| formula | symmetry | theory | result |
|---|---|---|---|
| OsPt3B | P-3m1 | DFT (r2SCAN) | average volume per atom 13.3 Å^3/atom |
| powellite (calcium molybdate) | - | derived from HSE06, and from the study of self-trapping (r2SCAN, with the carrier's self-interaction removed) | calculated band gap minus the self-trapped hole level depth 3.51 eV |